First-principles data

With HSE, we obtain for CaNi4Au8 (space group C2/m) a density of states within about 0.4 eV of the Fermi level of 0.391 states/eV per atom.

Calculations on MoSiC2 (space group R3m) with r²SCAN yield a density of states within about 0.4 eV of the Fermi level of 0.386 states/eV per atom.

With GGA-PBEsol, we obtain for gallium-site scandium in D019 GaFe3 (1 in 6) a density of states within about 0.4 eV of the Fermi level of 0.898 states/eV per atom, a spin polarisation near the Fermi level of -19.08 %, a net spin moment of the cell of 38.79 μB and a largest spin moment on one atom of 2.232 μB.

Calculations on orthorhombic ordered BaSi0.5Ge1.5 (space group Imm2) with LDA yield a density of states within about 0.4 eV of the Fermi level of 0.496 states/eV per atom.